DFT results

| compound | system | theory | backward pull on the Al(OH) unit 53.32 fs into the trajectory [eV/Å] | backward pull on the Al(OH) unit 65.32 fs into the trajectory [eV/Å] | backward pull on the Al(OH) unit 80.32 fs into the trajectory [eV/Å] | backward pull on the Al(OH) unit 95.32 fs into the trajectory [eV/Å] |
|---|---|---|---|---|---|---|
| hydroxylated α-Al2O3(1-102), with 4.1 terminal OH and 4.1 bridging OH per nm² | recoil ejection of Al(OH) from the surface, kick along the outward normal to the group Al(OH) as a whole, which has 5 Al-O bonds to the surface and whose Al lies 2.26 Å below the highest atom, 1.22 nm² cell at 0 K, one trajectory after a recoil of 20.88 eV | r²SCAN molecular dynamics | 2.04 | 1.65 | 0.81 | 0.40 |